Calculated properties

amorphous gallium-germanium-tellurium (19 at.% Ga, 14 at.% Ge and 67 at.% Te) was studied in r²SCAN+rVV10 (remark: a learned potential made the glass), where its density equals 5.392 g/cm³, its Young's modulus equals 24.4 GPa, its mean coordination equals 2.89, its mean bond length equals 2.684 Å and its formation energy equals -0.109 eV/atom.